Pt2Si (I4/mmm), free-standing 0.4 nm thick (001) film, 3 atomic layers, both faces Si-terminated
functional: RPBE on rescaled r²SCAN geometries
remark: this method missed its lab check on elements' work functions
Φ: 4.95 eV

titanium silicide TiSi2 (Fddd), unsupported (001) film with a thickness of 2.98 nm, made, 14-atomic-layer slab with an ordered overlayer of 5.1 N atoms per nm² adsorbed on its upper surface, axes chosen so that a < b < c
functional: PBEsol on rescaled r²SCAN geometries
remark: this method missed its lab check on elements' work functions
work function Φ averaged over both faces: 4.05 eV

Ir(100) surface carrying 6.8 adsorbed oxygen atoms per nm², with no termination before adsorption, 1.18 nm² surface cell
functional: rev-vdW-DF2//r²SCAN+rVV10
remark: r2SCAN+rVV10 missed its lab check on level shifts
electron work function: 6.43 eV
ΔΦ relative to the unmodified surface: 0.63 eV

AuAl2 intermetallic (Fm-3m), unsupported (111) film with a thickness of 3.12 nm, made, 27 atomic layers thick, Al surface and Au subsurface layers on each side, 0.87 Å apart before relaxation
functional: r²SCAN
remark: this method missed its lab check on elements' work functions
Φ: 4.45 eV

O-covered CoSi2(111), Si-Co-Si trilayer terminated (16.4 O per nm², starting from the bare surface), 1.10 nm² surface cell
functional: RPBE//r²SCAN+rVV10
remark: a rebuilt layer, which a real surface needn't reach; the slab may be too thin
electron work function: 5.14 eV
ΔΦ relative to the unmodified surface: 0.09 eV

layer of adsorbed OH on aluminum-terminated NiAl (100), surface cell area 1.0 nm²
functional: rev-vdW-DF2
remark: the surface itself rearranges
eΦ at an adsorbate coverage of 13.1 per nm²: 3.90 eV
q_Bader per adsorbate (average, 13.1 nm⁻²): -0.87 e
eΦ at an adsorbate coverage of 17.1 per nm²: 3.28 eV
q_Bader per adsorbate (average, 17.1 nm⁻²): -0.88 e

Rh(111) surface carrying 5.4 adsorbed oxygen atoms per nm², with no termination before adsorption, 0.75 nm² surface cell
functional: rev-vdW-DF2//r²SCAN+rVV10
remark: r2SCAN+rVV10 missed its lab check on level shifts; r2SCAN+rVV10's magnetism here may be an artefact
electron work function: 6.04 eV
ΔΦ relative to the unmodified surface: 0.60 eV

tantalum arsenide TaAs (I4_1md), unsupported (001) film with a thickness of 4.1 nm, made, 28-atomic-layer slab, asymmetrically terminated, topmost layer Ta
functional: r²SCAN
remark: this method missed its lab check on elements' work functions; the relaxation wasn't fully converged; magnetic here, unlike the bulk, perhaps spuriously
work function Φ averaged over both faces: 4.65 eV